formula  space group  functional  remark  energy of mixing from Li2LaScTe4 and Na2LaScTe4 in the P2/m structure [meV/atom]
monoclinic NaLiLaScTe4  P2/m  WC  doubtful: it includes the strain energy of another functional's geometry  -9.365